HSE06 run on PbTi2BaO6 (space group No. 123) finished: computed bandgap energy = 3.1 eV
r2SCAN+D3(BJ) run on V2PSe2 (space group R-3m) finished: computed bandgap energy = 0.0 eV